First-principles data

r²SCAN+U shifted to the HSE06 gap run on RbMnZrF7 [Cmcm] finished: photon energy hν at the 1 per micron onset of direct absorption = 6.12 eV, calculated blueshift of the absorption onset from the bandgap = 0.10 eV, photon energy hν at the 10 per micron onset of direct absorption = 7.22 eV, direct-transition absorption coefficient α(589 nm) = 0.00 per μm, ideal solar cell efficiency for a 0.5 μm thick absorber with direct absorption only = 0.0 %
r²SCAN+rVV10 shifted to the HSE06 gap run on CsCd2NpBr8 [P-3] finished: photon energy hν at the 1 per micron onset of direct absorption = 3.63 eV, calculated blueshift of the absorption onset from the bandgap = 0.26 eV, photon energy hν at the 10 per micron onset of direct absorption = 4.90 eV, direct-transition absorption coefficient α(589 nm) = 0.00 per μm, ideal solar cell efficiency for a 0.5 μm thick absorber with direct absorption only = 0.7 %
r²SCAN+rVV10 shifted to the HSE06 gap run on Rb2WS4 [Pnma] finished: photon energy hν at the 1 per micron onset of direct absorption = 2.90 eV, calculated blueshift of the absorption onset from the bandgap = 0.14 eV, photon energy hν at the 10 per micron onset of direct absorption = 3.15 eV, direct-transition absorption coefficient α(589 nm) = 0.00 per μm, ideal solar cell efficiency for a 0.5 μm thick absorber with direct absorption only = 5.8 %
r²SCAN+rVV10 shifted to the HSE06 gap run on C4H12N2O13Si6 [C2/c] finished: photon energy hν at the 1 per micron onset of direct absorption = 7.20 eV, calculated blueshift of the absorption onset from the bandgap = 0.39 eV, photon energy hν at the 10 per micron onset of direct absorption = 9.06 eV, direct-transition absorption coefficient α(589 nm) = 0.00 per μm, ideal solar cell efficiency for a 0.5 μm thick absorber with direct absorption only = 0.0 %
r²SCAN shifted to the HSE06 gap run on SrZnNpO5 [C2/c] finished: photon energy hν at the 1 per micron onset of direct absorption = 4.35 eV, calculated blueshift of the absorption onset from the bandgap = 0.70 eV, photon energy hν at the 10 per micron onset of direct absorption = 4.49 eV, direct-transition absorption coefficient α(589 nm) = 0.00 per μm, ideal solar cell efficiency for a 0.5 μm thick absorber with direct absorption only = 0.1 %
r²SCAN shifted to the HSE06 gap run on SrMnPoO6 [P312] finished: photon energy hν at the 1 per micron onset of direct absorption = 3.27 eV, calculated blueshift of the absorption onset from the bandgap = 0.17 eV, photon energy hν at the 10 per micron onset of direct absorption = 3.73 eV, direct-transition absorption coefficient α(589 nm) = 0.00 per μm, ideal solar cell efficiency for a 0.5 μm thick absorber with direct absorption only = 2.4 %
r²SCAN+U shifted to the HSE06 gap run on CsGdMnO3 [Cmcm] finished: photon energy hν at the 1 per micron onset of direct absorption = 3.68 eV, calculated blueshift of the absorption onset from the bandgap = 0.65 eV, photon energy hν at the 10 per micron onset of direct absorption = 4.65 eV, direct-transition absorption coefficient α(589 nm) = 0.00 per μm, ideal solar cell efficiency for a 0.5 μm thick absorber with direct absorption only = 0.6 %
r²SCAN+U+rVV10 shifted to the HSE06 gap run on BaFeCl4 [I4122] finished: photon energy hν at the 1 per micron onset of direct absorption = 4.01 eV, calculated blueshift of the absorption onset from the bandgap = 0.36 eV, photon energy hν at the 10 per micron onset of direct absorption = 5.55 eV, direct-transition absorption coefficient α(589 nm) = 0.00 per μm, ideal solar cell efficiency for a 0.5 μm thick absorber with direct absorption only = 0.0 %
r²SCAN+rVV10 shifted to the HSE06 gap run on KPbInBr6 [P-31c] finished: photon energy hν at the 1 per micron onset of direct absorption = 3.82 eV, calculated blueshift of the absorption onset from the bandgap = 0.13 eV, photon energy hν at the 10 per micron onset of direct absorption = 3.90 eV, direct-transition absorption coefficient α(589 nm) = 0.00 per μm, ideal solar cell efficiency for a 0.5 μm thick absorber with direct absorption only = 0.2 %
r²SCAN+U shifted to the HSE06 gap run on Na2MgCrF7 [Imma] finished: photon energy hν at the 1 per micron onset of direct absorption = 8.05 eV, calculated blueshift of the absorption onset from the bandgap = 2.12 eV, photon energy hν at the 10 per micron onset of direct absorption = 8.21 eV, direct-transition absorption coefficient α(589 nm) = 0.00 per μm, ideal solar cell efficiency for a 0.5 μm thick absorber with direct absorption only = 0.0 %
r²SCAN+rVV10 shifted to the HSE06 gap run on Na3VO2(HIO6)·5H2O [P-1] finished: photon energy hν at the 1 per micron onset of direct absorption = 4.78 eV, calculated blueshift of the absorption onset from the bandgap = 0.21 eV, photon energy hν at the 10 per micron onset of direct absorption = 4.84 eV, direct-transition absorption coefficient α(589 nm) = 0.00 per μm, ideal solar cell efficiency for a 0.5 μm thick absorber with direct absorption only = 0.0 %
r²SCAN+U shifted to the HSE06 gap run on Ti3O5(SO3) [P1] finished: photon energy hν at the 1 per micron onset of direct absorption = 3.70 eV, calculated blueshift of the absorption onset from the bandgap = 0.15 eV, photon energy hν at the 10 per micron onset of direct absorption = 3.93 eV, direct-transition absorption coefficient α(589 nm) = 0.00 per μm, ideal solar cell efficiency for a 0.5 μm thick absorber with direct absorption only = 0.5 %
r²SCAN+U+rVV10 shifted to the HSE06 gap run on CdMn2Cl6 [P-31m] finished: photon energy hν at the 1 per micron onset of direct absorption = 5.54 eV, calculated blueshift of the absorption onset from the bandgap = 0.80 eV, photon energy hν at the 10 per micron onset of direct absorption = 6.19 eV, direct-transition absorption coefficient α(589 nm) = 0.00 per μm, ideal solar cell efficiency for a 0.5 μm thick absorber with direct absorption only = 0.0 %
r²SCAN shifted to the HSE06 gap run on Ag2CuMgF6 [P2_1/c] finished: photon energy hν at the 1 per micron onset of direct absorption = 4.39 eV, calculated blueshift of the absorption onset from the bandgap = 0.48 eV, photon energy hν at the 10 per micron onset of direct absorption = 7.15 eV, direct-transition absorption coefficient α(589 nm) = 0.00 per μm, ideal solar cell efficiency for a 0.5 μm thick absorber with direct absorption only = 0.0 %
r²SCAN shifted to the HSE06 gap run on Ba2ZnAlF9 [Pnma] finished: photon energy hν at the 1 per micron onset of direct absorption = 8.90 eV, calculated blueshift of the absorption onset from the bandgap = 0.55 eV, photon energy hν at the 10 per micron onset of direct absorption = 9.78 eV, direct-transition absorption coefficient α(589 nm) = 0.00 per μm, ideal solar cell efficiency for a 0.5 μm thick absorber with direct absorption only = 0.0 %
r²SCAN+rVV10 shifted to the HSE06 gap run on NaInCl3 [R3] finished: photon energy hν at the 1 per micron onset of direct absorption = 3.57 eV, calculated blueshift of the absorption onset from the bandgap = 0.14 eV, photon energy hν at the 10 per micron onset of direct absorption = 3.59 eV, direct-transition absorption coefficient α(589 nm) = 0.00 per μm, ideal solar cell efficiency for a 0.5 μm thick absorber with direct absorption only = 0.9 %
r²SCAN+rVV10 shifted to the HSE06 gap run on Cs2PaI5Br [I4mm] finished: photon energy hν at the 1 per micron onset of direct absorption = 4.24 eV, calculated blueshift of the absorption onset from the bandgap = 1.00 eV, photon energy hν at the 10 per micron onset of direct absorption = 5.25 eV, direct-transition absorption coefficient α(589 nm) = 0.00 per μm, ideal solar cell efficiency for a 0.5 μm thick absorber with direct absorption only = 0.1 %
r²SCAN shifted to the HSE06 gap + spin-orbit coupling run on SrCaBiSbO6 [P222] finished: photon energy hν at the 1 per micron onset of direct absorption = 3.47 eV, calculated blueshift of the absorption onset from the bandgap = 0.64 eV, photon energy hν at the 10 per micron onset of direct absorption = 3.73 eV, direct-transition absorption coefficient α(589 nm) = 0.00 per μm, ideal solar cell efficiency for a 0.5 μm thick absorber with direct absorption only = 1.1 %
r²SCAN+U shifted to the HSE06 gap run on manganese(III) phosphate (MnPO4) [P-1] finished: photon energy hν at the 1 per micron onset of direct absorption = 3.30 eV, calculated blueshift of the absorption onset from the bandgap = 0.23 eV, photon energy hν at the 10 per micron onset of direct absorption = 3.65 eV, direct-transition absorption coefficient α(589 nm) = 0.00 per μm, ideal solar cell efficiency for a 0.5 μm thick absorber with direct absorption only = 2.0 %
r²SCAN+U shifted to the HSE06 gap run on manganese tungstate (MnWO4) [Cmcm] finished: photon energy hν at the 1 per micron onset of direct absorption = 4.72 eV, calculated blueshift of the absorption onset from the bandgap = 0.10 eV, photon energy hν at the 10 per micron onset of direct absorption = 4.77 eV, direct-transition absorption coefficient α(589 nm) = 0.00 per μm, ideal solar cell efficiency for a 0.5 μm thick absorber with direct absorption only = 0.0 %
r²SCAN+rVV10 shifted to the HSE06 gap run on C7H7LiO4 [P2_1/c] finished: photon energy hν at the 1 per micron onset of direct absorption = 4.31 eV, calculated blueshift of the absorption onset from the bandgap = 0.04 eV, photon energy hν at the 10 per micron onset of direct absorption = 4.40 eV, direct-transition absorption coefficient α(589 nm) = 0.00 per μm, ideal solar cell efficiency for a 0.5 μm thick absorber with direct absorption only = 0.0 %
r²SCAN shifted to the HSE06 gap run on Ba2LaPuO6 [P2_1/c] finished: photon energy hν at the 1 per micron onset of direct absorption = 4.02 eV, calculated blueshift of the absorption onset from the bandgap = 0.78 eV, photon energy hν at the 10 per micron onset of direct absorption = 5.08 eV, direct-transition absorption coefficient α(589 nm) = 0.00 per μm, ideal solar cell efficiency for a 0.5 μm thick absorber with direct absorption only = 0.3 %
r²SCAN+U shifted to the HSE06 gap run on ZnMnAs2O7 [P2_1/c] finished: photon energy hν at the 1 per micron onset of direct absorption = 4.35 eV, calculated blueshift of the absorption onset from the bandgap = 1.25 eV, photon energy hν at the 10 per micron onset of direct absorption = 5.73 eV, direct-transition absorption coefficient α(589 nm) = 0.00 per μm, ideal solar cell efficiency for a 0.5 μm thick absorber with direct absorption only = 0.5 %
r²SCAN+rVV10 shifted to the HSE06 gap run on C2H10Cl2N2O [P2_1/c] finished: photon energy hν at the 1 per micron onset of direct absorption = 7.08 eV, calculated blueshift of the absorption onset from the bandgap = 0.13 eV, photon energy hν at the 10 per micron onset of direct absorption = 7.51 eV, direct-transition absorption coefficient α(589 nm) = 0.00 per μm, ideal solar cell efficiency for a 0.5 μm thick absorber with direct absorption only = 0.0 %